1. orthorhombic Fe7C3 (Pnma, no. 62): AM05 rigidity modulus μ of the isotropic aggregate 110 GPa, E_iso 290 GPa, orientation-averaged Poisson's ratio 0.317, C11 389 GPa, C12 178 GPa, C13 191 GPa
2. ottemannite tin sesquisulfide (Pnma, no. 62): revPBE+D3 calculated bandgap 0.4 eV; vs lab value: band gap 1.09 eV